First-principles data

substitutional Ti at the Σ5(310)[001] symmetric tilt grain boundary in fcc Cu, 0.20 nm² of GB area per Ti atom, stretched perpendicular to the GB plane at 0 K, in-plane lattice parameters fixed, bicrystal of 40 sites, 3.6 Å minimum width, GBs 12 Å apart, strain measured from the undoped bicrystal length, tension taken as positive; r2SCAN meta-GGA (remark: not fully relaxed); σ_nn(ε = 21%): 14.2 GPa